First-principles data

According to DD-PBE0 on r²SCAN geometries, interstitially incorporated Ru in amorphous GeO2 (mean over cells' lowest sites) (remark: not checked against measurements; a learned potential made the glass) has a transition level above valence band (+3/+2) of 2.43 eV, a transition level above valence band (+2/+1) of 4.50 eV, a transition level above valence band (+1/0) of 5.25 eV and a transition level above valence band (0/-1) of 5.43 eV. According to HSE, an Al monovacancy neighboring a N substitutional on O in θ-alumina (space group C2/m, #12) (charge +1, spin 1/2, on the Al site with 4 O at a mean 1.77 Å and the O site with 3 Al at a mean 1.83 Å, about C1 symmetry, nucleus: O with 4 Al at 1.87 to 2.00 Å, 2.34 Å from the atom with the most spin) has an isotropic ¹⁷O hyperfine coupling a of -11.3 MHz, an axial ¹⁷O hyperfine coupling b (A∥ = a + 2b) of -4.38 MHz, a quadrupole coupling eQVzz/h of ¹⁷O of 2.42 MHz, a field-gradient asymmetry η of 0.76, a net spin on the atom (in its Voronoi cell) of 0.022 electrons and a net s spin on the atom (in its PAW sphere) of 0.002 electrons. According to RPBE//rev-vdW-DF2, the reaction Zn(iPr-amd)(C2H5)* → Zn(iPr-amd)* + C2H5* on Co(0001) (iPr-amd: N,N'-diisopropylacetamidinate) (remark: the reactant is unbound in this method, so this means little) has an activation barrier from the adsorbed reactant of 0.72 eV. According to r²SCAN+rVV10//rev-vdW-DF2, the reaction HCOOH* → COOH* + H* on Ru(10-15) precovered with 1.8 PhEt per nm² (1.69 nm² cell, PhEt: ethylbenzene) (remark: the same calculation in rev-vdW-DF2 missed its lab check on clean surfaces' barriers; the saddle is mainly another motion than the bond's breaking) has a reverse activation barrier from the separately adsorbed products of 0.87 eV. According to CCSD(T)//ωB97X-D3(BJ), the reaction CoCl(CO)3(g) + e⁻ → Co(CO)3⁺(g) + Cl(g) + 2e⁻ (remark: not checked against measurements; some of this molecule's thresholds have a large triples correction; a ground state's spin is unsure) has a thermochemical threshold energy at 0 K of 10.79 eV. According to harmonic transition-state theory on r²SCAN+rVV10//rev-vdW-DF2, the reaction Ni(EtCp)2* → Ni(cyclo[C(CHCH3)CHCHCHCH])(EtCp)* + H* on Ni/Si-terminated NiSi(111) precovered with 2.6 N(CH3)2 per nm² (1.54 nm² cell) (remark: the same calculation in rev-vdW-DF2 missed its lab check on clean surfaces' barriers; may be too fast, as any rise to the separated fragments isn't counted) has a log10 of the forward rate constant in s⁻¹ (200 °C) of 3.0, a log10 of the forward rate constant in s⁻¹ (300 °C) of 4.9 and a log10 of the forward rate constant in s⁻¹ (400 °C) of 6.2. According to r²SCAN, interfacial In in the Mo(110)/N-TiN(111) coincidence interface (N-terminated TiN) (most stable site, one solute atom per 0.98 nm², matched at 14:13 surface cells, rotated by 0.8°, TiN strained by 0.2% and -2.7%) (remark: an idealized interface, with no sites tried inside the TiN) has a shortest In-Mo distance from the solute of 2.75 Å, a shortest In-N distance from the solute of 3.75 Å, a Bader charge of the In solute of -0.11 e and a Voronoi volume of the In solute of 17.3 Å³. According to GGA-PBEsol, Ta2NiSe7 (space group C2/m, #12) (r2SCAN structure, axes b < a < c) (remark: without dispersion, so weakly bound layers or chains may lie too far apart) has a product ρλ of resistivity and mean free path (constant mean free path, from the conductivity's mean over directions) of 105 ×10⁻¹⁶ Ω m².